According to RPBE + dilute-defect thermodynamics, LuSi (Cmcm) (0.2 at.% excess Si) (remark: the same calculation in r2SCAN missed its lab check on diffusion in compounds) has an E_a,eff(V_Lu, ∥b, 300 °C), formation + migration of 3.34 eV, an effective activation energy for diffusion via Lu interstitials along the b axis at 300 °C (formation + migration) of 9.24 eV and an effective activation energy for diffusion via Si interstitials along the b axis at 300 °C (formation + migration) of 3.25 eV.